Computed values

Formula & Symmetry & Functional & Longest distance from H to its first shell of neighbours [Å] \\
\hline
C$_{20}$H$_{17}$N$_3$O$_3$ & No. 1 & rVV10 & 1.102 \\